Calculated properties

Q: What does LAK on r2SCAN geometries give for an In atom (bonded to 4 O at 2.00 to 2.22 Å) in InGaZnO₄ with an amorphous structure (melt-quench model no. 8, without defects) (remark: such values missed their lab check, which had only other elements; a learned potential made the glass)?
A: The ¹¹⁵In NMR quadrupolar coupling parameter C_Q is -340 MHz.

Q: What does a collision-limit estimate on CCSD(T)//PBE0-D3(BJ) give for the gas-phase reaction FeCpH(CO)2 → FeCp(CO)2 + H (remark: not checked against measurements; a large T1 diagnostic)?
A: The log10 of an upper bound on the high-pressure rate constant in s⁻¹ at 200 °C is -14.4, the log10 of an upper bound on the high-pressure rate constant in s⁻¹ at 300 °C is -8.9 and the log10 of an upper bound on the high-pressure rate constant in s⁻¹ at 400 °C is -5.0.

Q: What does DFT-LDA give for a 5-layer stack of MoS2 in AbA CaC AcA BaB AbA stacking (bottom-up stacking notation, uppercase anions) (remark: not checked against measurements)?
A: The E_VBM − E_vac (top side) is -5.358 eV and the vacuum-aligned CBM (top-side vacuum reference) is -4.573 eV.

Q: What does r2SCAN meta-GGA give for the complex formed by a Ti substitutional on Ga and a native O interstitial in monoclinic gallium(III) oxide (most stable geometry for each charge state) (remark: not checked against measurements)?
A: The transition level (+/-) above Ev is 1.53 eV, the ∂(ε(+1/-1) − E_VBM)/∂P is 15 meV/GPa and the ∂(E_CBM − ε(+1/-1))/∂P is 30 meV/GPa.

Q: What does r2SCAN meta-GGA give for a Sc substitutional on Zn in zinc(II) oxide (ZnO)?
A: The Q_Bader(Sc), q = +1 is 2.03 e.

Q: What does detailed balance with unit sticking on r2SCAN+rVV10//rev-vdW-DF2 give for TiBr3 adsorbed on Si-terminated TiSi(210) (axes b < c < a) (remark: the same calculation in rev-vdW-DF2 missed its lab check on binding energies)?
A: The log₁₀ of the desorption rate coefficient in s⁻¹ at 200 °C is -16.0, the log₁₀ of the desorption rate coefficient in s⁻¹ at 300 °C is -10.2 and the log₁₀ of the desorption rate coefficient in s⁻¹ at 400 °C is -6.1.

Task: estimate the r2SCAN meta-GGA result for an O atom (bonded to 1 In, 1 Ga and 1 Zn; 3.04 Å from the defect) at an O vacancy (charge 0; the missing O was bonded to 2 In, 1 Ga and 1 Zn; nearest metals In at 1.5 Å, In at 1.7 Å, Ga at 2.3 Å, Zn at 2.9 Å and Ga at 3.4 Å) in amorphous indium gallium zinc oxide with an atomic ratio of In:Ga:Zn = 3:1:2 (remark: such values missed their lab check; a learned potential made the glass; includes a lasting rearrangement of the glass).
Answer: nuclear quadrupole coupling constant C_Q of ¹⁷O 4.91 MHz and EFG asymmetry parameter η 0.24

Q: What does CCSD(T)//PBE0-D3(BJ) give for the gas-phase reaction TaF4(OH) → TaF3(OH) + F?
A: The bond-breaking enthalpy at 298 K is 587.0 kJ mol⁻¹.